Simulation summary

transition-state theory on r²SCAN+rVV10 run on amorphous HfO2 surface with an OH density of 6.7 nm⁻², reaction C7H18NO3Si* + H* → C7H19NO3Si at a full inhibitor layer of (3-aminopropyl)triethoxysilane (bound by APTES + H* → SiC7H18NO2* + C2H6O; 1.7 per nm²), simulation cell cross-section 1.19 nm² (remark: this method missed its lab check on layers' densities and losses; one patch of a glass that a learned potential made; the loss may only thin the layer; the reference surface relaxed to a lower form) finished: log10 of net reaction events per site per second at 150 °C, disregarding competing reactions = -24.4, log10 of net reaction events per site per second at 250 °C, disregarding competing reactions = -15.4, log10 of net reaction events per site per second at 350 °C, disregarding competing reactions = -9.3, log10 of net reaction events per site per second at 450 °C, disregarding competing reactions = -4.9
transition-state theory on rev-vdW-DF2//r²SCAN+rVV10 run on bare Ru(0001), reaction Hf(MeCp)2Me(OMe) → C14H19HfO* + H* (by C-H scission; Hf(MeCp)2Me(OMe) = methoxo(methyl)bis(methylcyclopentadienyl)hafnium), 1.01 nm² cell, gas at 10 Pa (remark: this method missed its lab check on sticking probabilities; crowded by its periodic images; other bonds change too; the adsorbed molecule has a nearly broken bond) finished: log10 of net reaction events per site per second at 150 °C, disregarding competing reactions = 4.1, log10 of net reaction events per site per second at 250 °C, disregarding competing reactions = 4.1, log10 of net reaction events per site per second at 350 °C, disregarding competing reactions = 4.0, log10 of net reaction events per site per second at 450 °C, disregarding competing reactions = 4.0